DFT results

| Formula | Space group | System | Functional | Calculated band gap [eV] |
|---|---|---|---|---|
| Ag$_{2}$MgSiS$_{4}$ | I$\bar{4}$2m | pressure: 1 GPa | DFT-r2SCAN | 2.03 |